First-principles data

1. ordered Mg0.25Cd0.25Zn0.5Se (#121): r2SCAN+rVV10 lattice contribution to the thermal conductivity along a at 300 K (Boltzmann transport, r2SCAN functional) 7.31 W/(m K), phonon thermal conductivity along b at 300 K from r²SCAN Boltzmann transport calculations 7.31 W/(m K), c-axis phonon thermal conductivity κph at T = 300 K (Boltzmann transport equation, r²SCAN meta-GGA) 6.58 W/(m K), mean free path above which phonons carry half of the heat at 300 K (Boltzmann transport, r²SCAN) 120.5 nm, isotropic average of the lattice thermal conductivity tensor at 300 K without isotopic disorder (phonon Boltzmann equation, r2SCAN meta-GGA) 7.30 W/(m K), τ_4ph⁻¹/τ_tot⁻¹ for heat-carrying modes (r2SCAN-BTE, T = 300 K) 16.4 %
2. Mg5Cd2Ga (#140), (111) facet: r2SCAN (remark: perhaps lowered by a distortion) surface formation energy 0.67 J/m2